{"compound": "Bi5Li3NiSr", "space_group": "No. 12", "method": "r²SCAN+rVV10", "formation energy [eV/atom]": -0.4}
{"compound": "SnTe4Tl2Zn", "space_group": "No. 121", "method": "r²SCAN+rVV10", "formation energy [eV/atom]": -0.4}
{"compound": "Ag3Ge4Li5Mg4Te16", "space_group": "No. 81", "method": "DFT (r2SCAN)", "formation energy [eV/atom]": -0.6}
{"compound": "AlB6MgRu", "space_group": "No. 55", "method": "DFT (r2SCAN)", "formation energy [eV/atom]": -0.3}
{"compound": "BeCaP2", "space_group": "No. 11", "system": "spin polarisation off", "method": "DFT (r2SCAN)", "formation energy [eV/atom]": -0.9}
{"compound": "SnF3", "space_group": "P42/mcm", "method": "r²SCAN+rVV10", "formation energy [eV/atom]": -2.6}
{"compound": "Cs4GeTe4", "space_group": "No. 218", "method": "r²SCAN+rVV10", "formation energy [eV/atom]": -1.0}
{"compound": "BaNNbO2", "space_group": "No. 26", "method": "DFT (r2SCAN)", "formation energy [eV/atom]": -2.5}
{"compound": "Ga4O12Zr3", "space_group": "No. 125", "method": "DFT (r2SCAN)", "formation energy [eV/atom]": -2.8}
{"compound": "CaO4V2", "space_group": "No. 2", "method": "r²SCAN+U", "formation energy [eV/atom]": -2.8}
{"compound": "B8Be2Ti5", "space_group": "No. 10", "method": "DFT (r2SCAN)", "formation energy [eV/atom]": -0.9}
{"compound": "Ag2Be5S6", "space_group": "P-4m2", "method": "hybrid DFT (HSE06)", "formation energy [eV/atom]": -0.9}
{"compound": "Fe2Co", "space_group": "I4/mmm", "method": "DFT (r2SCAN)", "formation energy [eV/atom]": -0.2}
{"compound": "Al3Cu2Dy", "space_group": "No. 191", "method": "DFT (r2SCAN)", "formation energy [eV/atom]": -0.5}
{"compound": "BaAg2S2", "space_group": "Pnma", "method": "HSE06+D3", "formation energy [eV/atom]": -1.1}
{"compound": "AlGePt2SiZn", "space_group": "No. 62", "method": "DFT (r2SCAN)", "formation energy [eV/atom]": -0.6}